tetragonal strontium dioxide in I4/mmm, uniaxial [100] strain of +1% by PBEsol => calculated VBM–CBM gap 2.71 eV
monoclinic CoRuP$_2$ in P2$_1$/m by PBEsol => mean atomic volume 12.3 Å³/atom
monoclinic MoSeTe in Pm, -0.5% equibiaxial strain in (001) by optB88-vdW => electronic DOS in a window of about ±0.4 eV centered on the Fermi energy 0.324 states/eV per atom
cubic Ta$_3$WC$_4$ in Pm$\bar{3}$m by optB88-vdW => mean atomic volume 11.1 Å³/atom
B3N2Sb in Fmm2 by r2SCAN+D3(BJ) => E$_f$ -0.11 eV/atom
tetragonal FeIr$_4$Zn$_2$Sn in P4/mmm by MACE-MPA-0 (machine-learned potential) (remark: doubtful: it relaxed to a cell whose proportions differ from the given one's by over 8%; without LO-TO splitting) => maximum zone-center phonon frequency (no LO-TO splitting) 225 1/cm
V4WC4O in R-3m by HSE06 => calculated VBM–CBM gap 0.00 eV
Zn4SSe2Te in I-42m by PBEsol (remark: doubtful) => static dielectric constant ε$_0$ 10.5
tetragonal BaMn$_2$Sn$_2$ in I4/mmm by HSE12 => magnetic moment 0.00 μ_B/atom
rhombohedral CdSiCl$_6$ in R$\bar{3}$ by PBEsol => average electron effective mass 0.45 m_0
tetragonal Mg$_4$RuAg$_3$ in P4/mmm by PBEsol => mean atomic volume 16.9 Å³/atom
Pb2Mo2NO5 in P4/mmm by MACE-MPA-0 (machine-learned potential) => bulk modulus K 157 GPa
monoclinic K$_2$Na$_3$Br$_5$ in C2/m by SevenNet-l3i5+D3(BJ) (machine-learned potential) (remark: without LO-TO splitting) => maximum zone-center phonon frequency (no LO-TO splitting) 204 1/cm
triclinic C$_4$H$_5$N$_3$O$_2$ in P1, at p = 4.5 GPa by vdW-DF-C09 => calculated minimum direct band gap 1.996 eV
cubic Ba$_2$UMnS$_6$ in Fm$\bar{3}$m, +1.5% strain along [110], no Poisson relaxation by SevenNet-0 (machine-learned potential) => E$_{strain}$ 1.364 meV atom⁻¹, uniaxial stress (tension positive) 1.150 GPa
tetragonal GdAg$_2$In in P4/mmm, P4/mmm ordered phase, 33% dissimilar pairs by HSE06 => calculated VBM–CBM gap 0.00 eV
manganese aluminium boride MAB phase, -1.2% equibiaxial strain in (001) by r2SCAN => distance from B to its farthest first-shell neighbor 1.725 angstrom, lattice strain perpendicular to the (001) planes 0.562 %
rhombohedral Mg$_2$Cd$_5$S$_7$ in R3m by PBEsol => calculated minimum direct band gap 1.388 eV
hexagonal Cd$_3$PtGa$_3$Ge$_2$ in P$\bar{6}$2m, at p = 6 GPa by PBEsol (remark: doubtful) => electronic DOS in a window of about ±0.2 eV centered on the Fermi energy 0.403 states/eV per atom
orthorhombic Nb$_5$Ag in Cmmm, uniaxial [001] strain of -0.8% by PBEsol => calculated VBM–CBM gap 0.00 eV
orthorhombic Ba$_3$HfTi$_2$O$_9$ in Amm2, -1.5% equibiaxial strain in (010) by PET-OMat-S (machine-learned potential) => mean atomic volume 13.8 Å³/atom
tetragonal Ba$_2$TeSe in P4/mmm by SCAN0 => mean atomic volume 34.5 Å³/atom
rhombohedral MgZn$_6$Te$_7$ in R3m by PBEsol => E$_f$ -0.45 eV/atom
Pb3CdSnTe5 in R3m by TPSSh => calculated VBM–CBM gap 0.80 eV